MnFe2PdNi2 (P4/mmm)
functional: r2SCAN+rVV10
D(E) averaged from about 0.2 eV below to about 0.2 eV above E$_{F}$: 0.601 states/eV per atom
degree of spin polarisation around E$_{F}$: -56.82 %
highest spin magnetic moment among all atomic sites: 3.681 μB